{"compound": "half-Heusler MnCoSb", "space_group": "F-43m", "system": "(110) surface, 10.3 Å film", "method": "DFT (PBE)", "work function φ [eV]": 4.52}
{"compound": "rhombohedral antimony(10-11)", "system": "film thickness 14.4 Å", "measured": "Sb (R-3m): work function 4.7 eV", "method": "optB86b-vdW", "work function φ [eV]": 4.66}
{"compound": "Ir1 S1 Sb1(010)", "space_group": "No. 31", "system": "film thickness 9.8 Å", "method": "DFT-LDA", "work function φ [eV]": 4.57}
{"compound": "TiCoCu2", "space_group": "Pmmm", "system": "(110) surface, 8.7 Å film", "method": "DFT (PBE)", "work function φ [eV]": 4.45}
{"compound": "Ni1 Se1 Te1(11-20)", "space_group": "No. 156", "system": "film thickness 5.6 Å", "method": "r2SCAN meta-GGA", "work function φ [eV]": 4.99}
{"compound": "Ge2 Si2 Ti1 W1(100)", "space_group": "No. 5", "system": "film thickness 8.3 Å", "method": "r2SCAN meta-GGA", "work function φ [eV]": 4.46}
{"compound": "B2 PtAl", "space_group": "Pm-3m", "system": "(110) surface, 4.3 Å film", "method": "DFT-LDA", "work function φ [eV]": 5.03}
{"compound": "rutile-type rhodium dioxide(100)", "system": "film thickness 11.2 Å", "method": "DFT (PBEsol)", "work function φ [eV]": 6.38}
{"compound": "In3 Ni2", "system": "(0001) film, approximately 10 Å thick, with Ge on the outermost In sites", "method": "DFT-LDA", "work function φ [eV]": 4.93}
{"compound": "ordered Hf0.5Ti0.5N(10-10)", "space_group": "No. 164", "system": "film thickness 10.7 Å", "method": "DFT (PBE)", "work function φ [eV]": 4.04}
{"compound": "Co3Ni2", "space_group": "C2/m", "system": "(001) surface, 7.7 Å film", "method": "DFT (PBEsol)", "work function φ [eV]": 4.55}
{"compound": "C1 Hf3 N3 Zr1(11-20)", "space_group": "No. 160", "system": "film thickness 4.9 Å", "method": "DFT (PBE)", "work function φ [eV]": 3.48}
{"compound": "Pb5 Se6 Sn1(010)", "space_group": "No. 12", "system": "film thickness 19.3 Å", "method": "PBE+rVV10L", "work function φ [eV]": 4.12}
{"compound": "Cu1 P2 Sc1(100)", "space_group": "No. 129", "system": "film thickness 3.6 Å", "method": "DFT (PBE)", "work function φ [eV]": 4.63}
{"compound": "Bi1 S1 Sb1 Te2", "system": "neutral Sb-on-Te antisite (Sb_Te) (next to 1 Bi and 2 Sb) in a sheet, 20-site supercell", "method": "DFT (PBEsol)", "work function φ [eV]": 5.27}
{"compound": "Ti2N", "space_group": "I41/amd", "system": "(001) surface, 8.7 Å film", "method": "RPBE", "work function φ [eV]": 3.38}
{"compound": "1T-platinum diselenide", "space_group": "No. 164", "system": "sheet, 3-layer-thick film", "method": "DFT (PBE)", "work function φ [eV]": 4.58}
{"compound": "Hf1 Se1(11-20)", "space_group": "No. 187", "system": "film thickness 8.7 Å", "method": "rSCAN", "work function φ [eV]": 3.63}
{"compound": "B2 ScRh(110)", "space_group": "No. 221", "system": "film thickness 13.5 Å", "method": "r2SCAN meta-GGA", "work function φ [eV]": 4.03}
{"compound": "Hf1 Sr1 Te6", "space_group": "No. 38", "system": "sheet, 2-layer-thick film", "method": "r²SCAN+D3(BJ)-ATM", "remark": "doubtful", "work function φ [eV]": 4.52}
{"compound": "Al3 Co1 Rh1 Ru1(010)", "space_group": "No. 38", "system": "film thickness 4.1 Å", "method": "DFT-LDA", "work function φ [eV]": 5.03}
{"compound": "Fe1 Sb1 Ti1", "system": "(110) film, approximately 8 Å thick, with Zn on the outermost Ti sites", "method": "DFT-LDA", "remark": "doubtful", "work function φ [eV]": 4.51}
{"compound": "Se4 Sn1 Ti1", "space_group": "No. 12", "system": "sheet, 3-layer-thick film", "method": "PBE+D3(BJ)", "work function φ [eV]": 5.70}
{"compound": "HfTe2", "space_group": "P-3m1", "system": "sheet, 5 layers", "method": "DFT-LDA", "work function φ [eV]": 4.96}